Relaxed structures from a DFT study of Ge at the coincidence interface of Rh(111) with Ti-terminated TiN(111)

They can include metastable forms and reference structures, such as a clean host or a free molecule. Learned potentials proposed many of the starting structures, and made any amorphous part.

A slab (GeN39Rh96Ti52, net moment 8.9 μB), relaxed in r2SCAN with the first 42 atoms held:
188
Lattice="10.7495 0 0 -5.3747 9.3093 0 0 0 33.36" pbc="T T F"
N -0.822 3.368 12.535
N 2.042 4.051 12.544
N -2.903 5.515 12.544
N -0.008 6.21 12.513
N 2.861 6.926 12.535
N -2.062 8.337 12.535
N 0.837 9.066 12.544
N 9.095 0.505 12.559
N 1.25 1.18 12.559
N 4.157 1.887 12.59
N 7.029 2.67 12.59
N 4.915 4.766 12.59
N 5.756 7.637 12.559
Ti 10.742 0.004 13.714
Ti 2.906 0.68 13.732
Ti 5.868 1.401 13.734
Ti 8.7 2.19 13.732
Ti 0.792 2.842 13.739
Ti 3.639 3.526 13.734
Ti 6.594 4.394 13.734
Ti -1.244 5.057 13.727
Ti 1.609 5.716 13.727
Ti 4.495 6.453 13.732
Ti -3.324 7.202 13.739
Ti -0.388 7.858 13.727
Ti 2.509 8.586 13.739
Rh -0.04 1.537 15.825
Rh -0.008 6.21 15.833
Rh 4.056 8.519 15.825
Rh -4.039 8.576 15.825
Rh 8.003 1.464 15.874
Rh 2.625 1.646 15.874
Rh -1.332 3.81 15.857
Rh 1.386 3.95 15.861
Rh -2.662 6.133 15.861
Rh 5.472 6.212 15.874
Rh 2.733 6.264 15.857
Rh 1.253 8.548 15.861
Rh -1.425 8.557 15.857
Rh 5.28 1.582 15.988
Rh 6.731 3.795 15.988
Rh 4.089 3.945 15.988
Ge -0.009 6.211 4.554
Ti 10.741 0.004 6.492
Ti 2.884 0.721 6.505
Ti 5.775 1.43 6.511
Ti 8.674 2.15 6.505
Ti 0.812 2.889 6.492
Ti 3.71 3.592 6.511
Ti 6.614 4.3 6.511
Ti -1.239 5.025 6.491
Ti 1.634 5.737 6.491
Ti 4.542 6.451 6.504
Ti -3.296 7.161 6.492
Ti -0.419 7.87 6.491
Ti 2.458 8.582 6.492
N 4.533 0.258 7.635
N 7.436 0.956 7.628
N -0.417 1.676 7.623
N 2.469 2.391 7.627
N 5.367 3.107 7.635
N 8.251 3.81 7.635
N 0.407 4.538 7.639
N 3.316 5.254 7.635
N 6.195 5.975 7.628
N -1.663 6.688 7.64
N 1.233 7.406 7.639
N 4.124 8.124 7.623
N -3.731 8.832 7.623
Ti 9.087 0.481 8.836
Ti 1.232 1.2 8.836
Ti -0.845 3.344 8.846
Ti 2.067 4.061 8.847
Ti -2.907 5.489 8.847
Ti -0.008 6.211 8.838
Ti 2.893 6.919 8.846
Ti 5.782 7.642 8.836
Ti -2.072 8.369 8.846
Ti 0.816 9.082 8.848
Ti 4.128 1.914 8.851
Ti 7.02 2.631 8.851
Ti 4.953 4.777 8.851
N 10.742 0.004 10.092
N 2.888 0.717 10.098
N 5.781 1.44 10.107
N 8.676 2.156 10.098
N 0.824 2.868 10.089
N 3.715 3.583 10.107
N 6.604 4.3 10.107
N -1.251 5.014 10.091
N 1.649 5.733 10.091
N 4.536 6.45 10.098
N -3.319 7.162 10.089
N -0.423 7.885 10.091
N 2.471 8.602 10.089
Ti -0.411 1.68 11.341
Ti 0.412 4.539 11.349
Ti -1.665 6.682 11.349
Ti 1.229 7.41 11.349
Ti 4.117 8.127 11.341
Ti -3.729 8.825 11.341
Ti 4.551 0.237 11.362
Ti 7.447 0.97 11.358
Ti 2.475 2.374 11.358
Ti 5.367 3.107 11.385
Ti 8.261 3.836 11.362
Ti 3.289 5.249 11.362
Ti 6.178 5.978 11.358
Rh 1.329 0.796 18.114
Rh 6.672 0.759 18.148
Rh 9.39 0.765 18.114
Rh 0.009 3.123 18.119
Rh 2.682 3.153 18.148
Rh -1.328 5.418 18.137
Rh 6.751 5.411 18.149
Rh 1.34 5.463 18.137
Rh -2.689 7.741 18.119
Rh -0.032 7.752 18.137
Rh 2.659 7.769 18.119
Rh 5.386 7.762 18.114
Rh 3.984 0.775 18.155
Rh 5.368 3.108 18.191
Rh 8.081 3.075 18.154
Rh 4.04 5.474 18.155
Rh 2.666 0 20.321
Rh 5.35 0.003 20.332
Rh 8.053 0.007 20.318
Rh 10.743 0.005 20.309
Rh -1.338 2.321 20.32
Rh 1.341 2.333 20.318
Rh 4.016 2.336 20.34
Rh 6.713 2.323 20.34
Rh 8.067 4.644 20.332
Rh 0.004 4.656 20.323
Rh 2.689 4.676 20.331
Rh 5.376 4.664 20.34
Rh -1.357 6.979 20.323
Rh 1.335 6.997 20.323
Rh 4.029 7.002 20.32
Rh 6.712 6.983 20.319
Rh -0.002 1.554 22.526
Rh 2.679 1.553 22.529
Rh 5.369 1.554 22.532
Rh 8.063 1.553 22.529
Rh -1.343 3.881 22.524
Rh 1.34 3.884 22.523
Rh 4.026 3.886 22.532
Rh 6.717 3.883 22.532
Rh -2.691 6.21 22.524
Rh -0.004 6.211 22.52
Rh 2.683 6.216 22.524
Rh 5.371 6.216 22.529
Rh -4.038 8.537 22.526
Rh -1.352 8.536 22.525
Rh 1.339 8.538 22.523
Rh 4.028 8.541 22.526
Rh 1.337 0.779 24.71
Rh 4.023 0.779 24.706
Rh 6.712 0.78 24.705
Rh 9.401 0.78 24.71
Rh -0.004 3.107 24.706
Rh 2.681 3.108 24.706
Rh 5.369 3.108 24.707
Rh 8.058 3.107 24.706
Rh -1.349 5.434 24.703
Rh 1.338 5.437 24.703
Rh 4.025 5.437 24.706
Rh 6.713 5.436 24.706
Rh -2.695 7.761 24.706
Rh -0.008 7.762 24.703
Rh 2.68 7.765 24.706
Rh 5.368 7.764 24.71
Rh -0.002 0.005 26.864
Rh 2.686 0.003 26.862
Rh 5.372 0.004 26.859
Rh 8.059 0.006 26.862
Rh -1.344 2.333 26.862
Rh 1.344 2.332 26.862
Rh 4.03 2.331 26.861
Rh 6.717 2.332 26.861
Rh -2.689 4.659 26.859
Rh 0 4.66 26.858
Rh 2.686 4.66 26.859
Rh 5.372 4.659 26.861
Rh -1.346 6.985 26.858
Rh 1.341 6.987 26.858
Rh 4.028 6.987 26.862
Rh 6.715 6.985 26.862

A slab (GeN39Rh96Ti52, net moment 9.1 μB), relaxed in r2SCAN with the first 42 atoms held:
188
Lattice="10.7495 0 0 -5.3747 9.3093 0 0 0 33.36" pbc="T T F"
N -0.822 3.368 12.535
N 2.042 4.051 12.544
N -2.903 5.515 12.544
N -0.008 6.21 12.513
N 2.861 6.926 12.535
N -2.062 8.337 12.535
N 0.837 9.066 12.544
N 9.095 0.505 12.559
N 1.25 1.18 12.559
N 4.157 1.887 12.59
N 7.029 2.67 12.59
N 4.915 4.766 12.59
N 5.756 7.637 12.559
Ti 10.742 0.004 13.714
Ti 2.906 0.68 13.732
Ti 5.868 1.401 13.734
Ti 8.7 2.19 13.732
Ti 0.792 2.842 13.739
Ti 3.639 3.526 13.734
Ti 6.594 4.394 13.734
Ti -1.244 5.057 13.727
Ti 1.609 5.716 13.727
Ti 4.495 6.453 13.732
Ti -3.324 7.202 13.739
Ti -0.388 7.858 13.727
Ti 2.509 8.586 13.739
Rh -0.04 1.537 15.825
Rh -0.008 6.21 15.833
Rh 4.056 8.519 15.825
Rh -4.039 8.576 15.825
Rh 8.003 1.464 15.874
Rh 2.625 1.646 15.874
Rh -1.332 3.81 15.857
Rh 1.386 3.95 15.861
Rh -2.662 6.133 15.861
Rh 5.472 6.212 15.874
Rh 2.733 6.264 15.857
Rh 1.253 8.548 15.861
Rh -1.425 8.557 15.857
Rh 5.28 1.582 15.988
Rh 6.731 3.795 15.988
Rh 4.089 3.945 15.988
Ge 5.367 3.107 4.525
Ti 10.741 0.004 6.488
Ti 2.897 0.731 6.494
Ti 5.773 1.465 6.521
Ti 8.66 2.156 6.494
Ti 0.82 2.873 6.497
Ti 3.741 3.576 6.521
Ti 6.585 4.282 6.521
Ti -1.251 5.021 6.501
Ti 1.643 5.729 6.502
Ti 4.544 6.436 6.494
Ti -3.314 7.163 6.497
Ti -0.417 7.882 6.502
Ti 2.469 8.598 6.497
N 4.535 0.238 7.631
N 7.443 0.961 7.63
N -0.421 1.678 7.616
N 2.47 2.383 7.63
N 8.268 3.821 7.631
N 0.404 4.539 7.629
N 3.299 5.263 7.631
N 6.188 5.979 7.63
N -1.662 6.69 7.628
N 1.234 7.403 7.628
N 4.125 8.119 7.616
N -3.726 8.836 7.616
N 5.367 3.107 7.713
Ti 9.091 0.484 8.834
Ti 1.233 1.194 8.834
Ti -0.834 3.345 8.838
Ti 2.063 4.056 8.838
Ti -2.908 5.495 8.838
Ti -0.008 6.21 8.837
Ti 2.887 6.928 8.838
Ti 5.777 7.644 8.834
Ti -2.076 8.359 8.838
Ti 0.822 9.081 8.838
Ti 4.122 1.904 8.863
Ti 7.032 2.631 8.863
Ti 4.948 4.788 8.863
N 10.742 0.004 10.095
N 2.886 0.713 10.099
N 5.783 1.438 10.111
N 8.681 2.156 10.099
N 0.825 2.864 10.091
N 3.713 3.582 10.11
N 6.604 4.303 10.11
N -1.248 5.016 10.087
N 1.647 5.734 10.087
N 4.534 6.453 10.1
N -3.322 7.162 10.091
N -0.422 7.882 10.087
N 2.473 8.605 10.092
Ti -0.412 1.679 11.34
Ti 0.413 4.539 11.349
Ti -1.666 6.681 11.349
Ti 1.229 7.411 11.349
Ti 4.118 8.126 11.34
Ti -3.729 8.826 11.339
Ti 4.552 0.235 11.362
Ti 7.446 0.969 11.36
Ti 2.475 2.376 11.36
Ti 5.367 3.107 11.387
Ti 8.262 3.837 11.362
Ti 3.287 5.249 11.362
Ti 6.18 5.978 11.36
Rh 1.329 0.796 18.114
Rh 6.672 0.759 18.148
Rh 9.39 0.765 18.114
Rh 0.009 3.123 18.119
Rh 2.682 3.154 18.148
Rh -1.328 5.419 18.137
Rh 6.751 5.411 18.149
Rh 1.34 5.463 18.137
Rh -2.689 7.741 18.119
Rh -0.032 7.752 18.137
Rh 2.659 7.769 18.119
Rh 5.386 7.762 18.114
Rh 3.984 0.775 18.155
Rh 5.368 3.108 18.191
Rh 8.081 3.075 18.154
Rh 4.04 5.474 18.155
Rh 2.666 0 20.321
Rh 5.35 0.003 20.332
Rh 8.053 0.007 20.318
Rh 10.743 0.005 20.309
Rh -1.338 2.321 20.32
Rh 1.341 2.333 20.318
Rh 4.016 2.336 20.34
Rh 6.713 2.323 20.34
Rh 8.067 4.644 20.332
Rh 0.004 4.656 20.323
Rh 2.689 4.676 20.331
Rh 5.376 4.664 20.34
Rh -1.357 6.979 20.323
Rh 1.335 6.997 20.323
Rh 4.029 7.002 20.32
Rh 6.712 6.983 20.318
Rh -0.002 1.554 22.526
Rh 2.679 1.553 22.529
Rh 5.369 1.554 22.532
Rh 8.063 1.553 22.529
Rh -1.343 3.881 22.524
Rh 1.34 3.884 22.523
Rh 4.026 3.886 22.532
Rh 6.717 3.883 22.532
Rh -2.691 6.21 22.524
Rh -0.004 6.211 22.52
Rh 2.683 6.216 22.524
Rh 5.371 6.216 22.529
Rh -4.038 8.537 22.526
Rh -1.352 8.536 22.524
Rh 1.339 8.538 22.523
Rh 4.028 8.541 22.526
Rh 1.337 0.779 24.71
Rh 4.023 0.779 24.706
Rh 6.712 0.78 24.705
Rh 9.401 0.78 24.709
Rh -0.004 3.107 24.705
Rh 2.681 3.108 24.705
Rh 5.369 3.108 24.707
Rh 8.058 3.107 24.706
Rh -1.349 5.434 24.703
Rh 1.338 5.437 24.703
Rh 4.025 5.437 24.706
Rh 6.713 5.436 24.705
Rh -2.695 7.761 24.706
Rh -0.008 7.762 24.703
Rh 2.681 7.764 24.706
Rh 5.368 7.764 24.71
Rh -0.002 0.005 26.864
Rh 2.686 0.003 26.862
Rh 5.372 0.004 26.859
Rh 8.059 0.006 26.862
Rh -1.344 2.333 26.861
Rh 1.344 2.332 26.862
Rh 4.03 2.331 26.861
Rh 6.717 2.332 26.861
Rh -2.689 4.659 26.859
Rh 0 4.659 26.858
Rh 2.685 4.66 26.859
Rh 5.372 4.659 26.861
Rh -1.346 6.985 26.858
Rh 1.341 6.987 26.858
Rh 4.028 6.987 26.862
Rh 6.715 6.985 26.862

A slab (GeN39Rh95Ti52, net moment 10.7 μB), relaxed in r2SCAN with the first 42 atoms held:
187
Lattice="10.7495 0 0 -5.3747 9.3093 0 0 0 33.36" pbc="T T F"
N -0.822 3.368 12.535
N 2.042 4.051 12.544
N -2.903 5.515 12.544
N -0.008 6.21 12.513
N 2.861 6.926 12.535
N -2.062 8.337 12.535
N 0.837 9.066 12.544
N 9.095 0.505 12.559
N 1.25 1.18 12.559
N 4.157 1.887 12.59
N 7.029 2.67 12.59
N 4.915 4.766 12.59
N 5.756 7.637 12.559
Ti 10.742 0.004 13.714
Ti 2.906 0.68 13.732
Ti 5.868 1.401 13.734
Ti 8.7 2.19 13.732
Ti 0.792 2.842 13.739
Ti 3.639 3.526 13.734
Ti 6.594 4.394 13.734
Ti -1.244 5.057 13.727
Ti 1.609 5.716 13.727
Ti 4.495 6.453 13.732
Ti -3.324 7.202 13.739
Ti -0.388 7.858 13.727
Ti 2.509 8.586 13.739
Rh -0.04 1.537 15.825
Rh -0.008 6.21 15.833
Rh 4.056 8.519 15.825
Rh -4.039 8.576 15.825
Rh 8.003 1.464 15.874
Rh 2.625 1.646 15.874
Rh -1.332 3.81 15.857
Rh 1.386 3.95 15.861
Rh -2.662 6.133 15.861
Rh 5.472 6.212 15.874
Rh 2.733 6.264 15.857
Rh 1.253 8.548 15.861
Rh -1.425 8.557 15.857
Rh 5.28 1.582 15.988
Rh 6.731 3.795 15.988
Rh 4.089 3.945 15.988
Ti 10.741 0.005 6.5
Ti 2.886 0.721 6.504
Ti 5.779 1.438 6.508
Ti 8.673 2.152 6.504
Ti 0.819 2.868 6.503
Ti 3.713 3.585 6.508
Ti 6.606 4.3 6.508
Ti -1.249 5.016 6.503
Ti 1.646 5.734 6.503
Ti 4.54 6.449 6.504
Ti -3.317 7.165 6.503
Ti -0.423 7.883 6.503
Ti 2.472 8.599 6.503
N 4.54 0.244 7.633
N 7.434 0.962 7.633
N -0.42 1.676 7.63
N 2.475 2.39 7.633
N 5.367 3.107 7.636
N 8.26 3.824 7.633
N 0.407 4.538 7.629
N 3.3 5.255 7.633
N 6.191 5.971 7.633
N -1.664 6.688 7.629
N 1.233 7.406 7.63
N 4.125 8.121 7.63
N -3.729 8.835 7.63
Ti 9.088 0.484 8.842
Ti 1.235 1.196 8.842
Ti -0.837 3.348 8.843
Ti 2.059 4.058 8.843
Ti -2.905 5.497 8.843
Ti -0.008 6.211 8.838
Ti 2.886 6.925 8.843
Ti 5.778 7.642 8.842
Ti -2.073 8.36 8.843
Ti 0.823 9.077 8.843
Ti 4.13 1.914 8.851
Ti 7.02 2.633 8.851
Ti 4.951 4.776 8.851
N 10.741 0.004 10.096
N 2.889 0.716 10.098
N 5.782 1.44 10.106
N 8.677 2.158 10.098
N 0.825 2.866 10.093
N 3.715 3.581 10.106
N 6.603 4.301 10.106
N -1.249 5.017 10.088
N 1.646 5.733 10.089
N 4.534 6.449 10.098
N -3.321 7.162 10.093
N -0.421 7.882 10.089
N 2.472 8.604 10.093
Ti -0.411 1.68 11.343
Ti 4.117 8.126 11.343
Ti -3.729 8.825 11.343
Ti 4.551 0.238 11.36
Ti 7.446 0.971 11.36
Ti 2.477 2.375 11.359
Ti 5.367 3.107 11.387
Ti 8.26 3.836 11.36
Ti 0.413 4.54 11.351
Ti 3.289 5.249 11.361
Ti 6.177 5.977 11.36
Ti -1.665 6.681 11.352
Ti 1.229 7.411 11.352
Rh 1.328 0.797 18.111
Rh 9.391 0.766 18.112
Rh 0.009 3.123 18.118
Rh 2.68 3.155 18.146
Rh -1.328 5.418 18.137
Rh 6.752 5.412 18.146
Rh 1.34 5.462 18.136
Rh -2.689 7.74 18.116
Rh -0.032 7.75 18.136
Rh 2.659 7.768 18.116
Rh 5.386 7.762 18.119
Rh 3.979 0.771 18.158
Rh 6.677 0.757 18.152
Rh 5.369 3.115 18.194
Rh 8.082 3.076 18.153
Rh 4.039 5.474 18.153
Rh 2.667 0.001 20.316
Rh 5.349 0.004 20.329
Rh 8.05 0.008 20.313
Rh 10.742 0.002 20.311
Rh -1.339 2.32 20.319
Rh 1.34 2.333 20.317
Rh 4.016 2.335 20.337
Rh 6.712 2.322 20.338
Rh 8.066 4.644 20.331
Rh 0.004 4.656 20.322
Rh 2.689 4.677 20.331
Rh 5.376 4.662 20.337
Rh -1.359 6.979 20.322
Rh 1.335 6.996 20.322
Rh 4.03 7.004 20.323
Rh 6.708 6.984 20.32
Rh -0.003 1.551 22.523
Rh 2.681 1.553 22.526
Rh 5.369 1.553 22.531
Rh 8.061 1.554 22.525
Rh -1.345 3.88 22.525
Rh 1.341 3.882 22.524
Rh 4.027 3.884 22.529
Rh 6.716 3.881 22.53
Rh -2.694 6.211 22.521
Rh -0.004 6.212 22.521
Rh 2.685 6.217 22.522
Rh 5.37 6.218 22.538
Rh -4.039 8.536 22.533
Rh -1.351 8.537 22.522
Rh 1.337 8.539 22.52
Rh 4.028 8.541 22.535
Rh 1.337 0.781 24.707
Rh 4.025 0.78 24.702
Rh 6.712 0.78 24.701
Rh 9.399 0.783 24.708
Rh -0.005 3.107 24.708
Rh 2.679 3.107 24.704
Rh 5.369 3.105 24.703
Rh 8.059 3.107 24.704
Rh -1.35 5.434 24.706
Rh 1.337 5.436 24.706
Rh 4.022 5.433 24.704
Rh 6.714 5.433 24.706
Rh -2.694 7.761 24.704
Rh -0.008 7.76 24.702
Rh 2.677 7.763 24.704
Ge 5.367 7.762 24.741
Rh 4.037 6.991 26.837
Rh 6.707 6.989 26.841
Rh 5.372 9.303 26.841
Rh 2.686 0.004 26.86
Rh 5.372 0.002 26.853
Rh 8.058 0.006 26.862
Rh 1.344 2.329 26.861
Rh 4.027 2.33 26.855
Rh 6.716 2.331 26.854
Rh 9.402 2.332 26.862
Rh -0.001 4.659 26.856
Rh 2.687 4.659 26.858
Rh 5.371 4.656 26.861
Rh 8.058 4.656 26.859
Rh -1.346 6.987 26.857
Rh 1.341 6.989 26.857
